Calculated properties

InGa₂AlSe₆ (space group R3), -3% uniaxial strain along [0001], other dimensions held
functional: optB88-vdW
remark: doubtful: the k-mesh, or the interpolation on it, may be too coarse
DOS within ~0.2 eV of EF: 0.020 states/eV per atom

ordered NiGe₀.₅Si₀.₅ (space group Pmn2₁), -2% biaxial strain in the (010) plane
functional: PBEsol
DOS within ~0.2 eV of EF: 0.264 states/eV per atom
strain-induced change in total energy: 7.478 meV per atom
mean biaxial stress (tension positive): -4.146 GPa

Sc2MoN2O2 (space group P-6m2), at 2.5 GPa
functional: r2SCAN
DOS within ~0.2 eV of EF: 0.178 states/eV per atom
highest spin magnetic moment among all atomic sites: 0.452 μ_B

GeS (germanium monosulfide) (space group P6₃/mmc)
functional: LDA
DOS within ~0.2 eV of EF: 0.138 states/eV per atom

NbVTi₂Si₄ (space group Pmmm)
functional: PBE
DOS within ~0.2 eV of EF: 0.578 states/eV per atom

CuGaO₂ (copper gallium oxide) (space group P4mm)
functional: PBE+D3(BJ)
DOS within ~0.2 eV of EF: 0.357 states/eV per atom
average electron speed at the Fermi level: 5.155 10⁵ m/s

CoCuSi₂As₂ (space group R3m)
functional: AM05
DOS within ~0.2 eV of EF: 0.555 states/eV per atom

HfVN₂ (space group P6̄m2)
functional: LAK
DOS within ~0.2 eV of EF: 0.468 states/eV per atom
average electron speed at the Fermi level: 3.160 10⁵ m/s

Ti₃SeS₂ (space group Cm), +0.8% uniaxial strain along [100]
functional: LDA
remark: doubtful
DOS within ~0.2 eV of EF: 0.201 states/eV per atom

KAlRu₂O₆ (space group Imm2), +1% biaxial strain in the (001) plane, other dimensions held
functional: LDA
remark: doubtful: the average over energy may be far from the value at the Fermi level itself, and can even change the other way
DOS within ~0.2 eV of EF: 0.666 states/eV per atom

PbSiSb₂ (space group R3m), at 4 GPa
functional: SCAN
remark: doubtful: the k-mesh, or the interpolation on it, may be too coarse
DOS within ~0.2 eV of EF: 0.375 states/eV per atom

KCu2Se2 (space group I4/mmm), at 1.5 GPa
functional: RPBE
DOS within ~0.2 eV of EF: 0.645 states/eV per atom